C₁₀H₉Br₄N₃Pt (P2₁/m)
functional: r²SCAN+rVV10
atomic volume: 12.7 Å3/atom